{"formula": "alpha-Al2O3", "sg": "#167", "case": "Ru replacing Al, q = +2, S = 3/2, approximately C3 symmetry", "xc": "HSE06 hybrid DFT", "total aluminum spin population [electrons]": 0.04, "total oxygen spin population [electrons]": 0.86, "total ruthenium spin population [electrons]": 2.10}